Calculated properties

| compound | space group | system | method | result |
|---|---|---|---|---|
| IrGe4 | P3121 | Mg substitutional on Ge (Mg_Ge) (site 2 of 3), 1 in 24 | r²SCAN | substitutional energy 0.1 eV |
| ordered InP0.75As0.25(11-20) surface | R3m | 10.5 Å film | PBEsol+D3(BJ) | computed direct band gap 1.068 eV |
| ZnAg2Sr(11-20) surface | R-3m | 4.5 Å film | GGA-PBEsol | vacuum work function 3.6 eV |
| Ni2TaTiSi4 | Pmm2 | - | GGA-PBEsol | formation energy per atom -0.5 eV per atom |